Computed values

Sb<sub>2</sub>Se<sub>3</sub>, sheet, +1% uniaxial strain along a shortest lattice vector by GGA-PBEsol → CBM effective mass 0.12 m_0
SnMgO<sub>2</sub> [Cm, #8] by rev-vdW-DF2 → CBM effective mass 0.45 m_0
Rb<sub>2</sub>CuSbCl<sub>6</sub> [Fm-3m, #225] by LDA → directional harmonic mean hole mass ⟨1/m<sub>h</sub>*⟩⁻¹ 0.391 m_0
Ga2TeSe, sheet, +0.5% biaxial strain in its plane by GGA-PBE (remark: without LO-TO splitting) → maximum zone-center phonon frequency (no LO-TO splitting) 282 cm⁻¹
MoCoP<sub>2</sub> [P-3m1, #164] by GGA-PBE → volume 13.2 Å3/atom
AlB2-type NbB2 [P6/mmm], +0.5% uniaxial strain along [1-100] by WC → density of states within about 0.2 eV of the Fermi energy 0.341 states/eV per atom, mean Fermi velocity ⟨v<sub>F</sub>⟩ 8.133 10⁵ m/s
LuNbC<sub>2</sub> [R-3m, #166] by r²SCAN → theoretical band gap 0.00 eV
GaAl3O6 [Cm] by MACE-MPA-0 (machine-learned potential) → enthalpy of formation -2.86 eV atom⁻¹
KMnCO<sub>3</sub>F [P-6m2, #187] by r²SCAN (remark: not the ground state) → CBM effective mass 0.50 m_0
Sn2GeSiO8 [P2] by GGA-PBEsol → CBM effective mass 0.23 m_0
Bi<sub>2</sub>PbSnO<sub>6</sub> [R-3, #148] by LDA → CBM effective mass 0.73 m_0
TbNiAl<sub>4</sub> [Cmcm, #63] by GGA-PBE (remark: 4f levels left out) → theoretical lowest unoccupied minus highest occupied band energy on the Brillouin-zone sampling grid (can exceed the band gap, 0 if smaller than 0.1 eV) 0.00 eV
NbCu [P4/mmm, #123] by PET-OMAD-S (machine-learned potential) → frequency of the lowest Γ-point optical mode (negative values denote imaginary frequencies) 170.9 cm⁻¹
YGaO3 [P63/mmc] by rSCAN → volume 12.4 Å3/atom
InAlO<sub>3</sub> [Cm, #8] by GGA-PBEsol (remark: doubtful: it includes the strain energy of another functional's geometry) → enthalpy of formation -2.22 eV atom⁻¹
KAl<sub>2</sub>TaO<sub>6</sub> [P4mm, #99] by RPBE → enthalpy of formation -2.15 eV atom⁻¹
fluorite-type AuGa<sub>2</sub> by PET-MAD-S 1.6 (machine-learned potential) → compression modulus 88 GPa
WMoSe<sub>2</sub>Te<sub>2</sub> [P2<sub>1</sub>/m, #11] by PBE+D3(BJ) → volume 22.8 Å3/atom
CsCl-type CoSi, on the lattice of CoAl by GGA-PBEsol → density of states within about 0.2 eV of the Fermi energy 0.867 states/eV per atom, mean Fermi velocity ⟨v<sub>F</sub>⟩ 2.538 10⁵ m/s, spin polarisation in the vicinity of the Fermi level -55.35 %, elastic stiffness constant C<sub>11</sub> 150.2 GPa, elastic stiffness constant C<sub>12</sub> 158.9 GPa, elastic stiffness constant C<sub>44</sub> 49.81 GPa
Ge<sub>2</sub>Ga<sub>2</sub>Te<sub>5</sub> [P-3m1, #164], -1.2% biaxial strain in the (0001) plane by r2SCAN+rVV10 (remark: doubtful: the k-mesh, or the interpolation on it, may be too coarse) → density of states within about 0.2 eV of the Fermi energy 0.338 states/eV per atom
InAlN<sub>2</sub> [P3m1, #156], at 15 GPa by GGA-PBEsol → volume 11.9 Å3/atom
WC [P63mc] by GGA-PBE → enthalpy of formation 0.43 eV atom⁻¹ [measured: WC (P-6m2): formation enthalpy -38 kJ/mol (298 K)]
Ag<sub>3</sub>CuNi<sub>2</sub>Sn<sub>2</sub> [Pm, #6], +2% uniaxial strain along [001], other dimensions held by LDA (remark: doubtful: the average over energy may be far from the value at the Fermi level itself, and can even change the other way) → density of states within about 0.2 eV of the Fermi energy 0.467 states/eV per atom
h-BN [P6<sub>3</sub>/mmc, #194], +2% uniaxial strain along [1-100] by HSE06@PBE → theoretical band gap 4.72 eV [measured: unstrained BN (hexagonal, P63/mmc): band gap 6.0 eV (direct)]
Al<sub>3</sub>BN<sub>4</sub> [Pm, #6], at 2 GPa by HSE06@PBE → theoretical band gap 5.60 eV
BiSbSTe2 [R3m] by r2SCAN+D3(BJ) → unit-cell edge length a 4.205 angstrom, unit cell dimension c 59.88 angstrom, density 6.714 g/cm3, mean NN distance 2.961 angstrom
Li<sub>2</sub>MnNiF<sub>7</sub> [Imma, #74] by PBE+U → maximum local spin moment 3.850 μ_B
rutile SnO2 [P42/mnm] by BLYP (remark: doubtful) → G<sub>H</sub> 66.75 GPa, Young's modulus (Voigt–Reuss–Hill average) 171.7 GPa, elastic stiffness constant C<sub>11</sub> 157.1 GPa, elastic stiffness constant C<sub>12</sub> 109.7 GPa, elastic stiffness constant C<sub>13</sub> 100.2 GPa, elastic stiffness constant C<sub>33</sub> 317.4 GPa [measured: shear modulus 101.8 GPa (cassiterite (rutile structure), 298 K, isotropic average), Young's modulus 236 GPa (298 K), C11 261.7 GPa (cassiterite (rutile structure), 298 K), C12 177.2 GPa (cassiterite (rutile structure), 298 K), C13 155.5 GPa (cassiterite (rutile structure), 298 K), C33 449.6 GPa (cassiterite (rutile structure), 298 K)]
Fe<sub>2</sub>Mn [I4/mmm, #139], -4.5% uniaxial strain along [110] by GGA-PBEsol (remark: doubtful) → net spin moment 0.71 μB/atom
Ca<sub>2</sub>SrTi<sub>3</sub>O<sub>9</sub> [Amm2, #38], -4.5% uniaxial strain along [100] by GGA-PBEsol → unit-cell edge length a 3.678 angstrom, unit cell dimension b 16.68 angstrom, unit cell dimension c 5.620 angstrom, density 4.385 g/cm3, mean NN distance 1.960 angstrom, minimum distance from Ca to its nearest neighbors 2.366 angstrom
AlNb<sub>4</sub>VN<sub>6</sub> [P3m1, #156] by MACE-MPA-0 (machine-learned potential) (remark: without LO-TO splitting) → maximum zone-center phonon frequency (no LO-TO splitting) 682 cm⁻¹
CdZnTe<sub>2</sub> [R3m, #160] by GGA-PBE → polycrystalline transverse sound velocity 1.755 km s⁻¹, Debye temperature Θ<sub>D</sub> from the average sound velocity 181.7 K